Calculated properties

MoVSe2Te2 (space group #6)
functional: r2SCAN+rVV10
net moment: 0.1 μB per atom

NpO2 (space group #225)
functional: DFT-HSE06
net moment: 1.0 μB per atom

Fe7Pt6 (space group #166), (10-11) facet, 12.2 Å thick layer
functional: DFT-PBEsol
net moment: 1.7 μB per atom

La3IrO7 (space group #63)
functional: DFT (LDA)
net moment: 0.1 μB per atom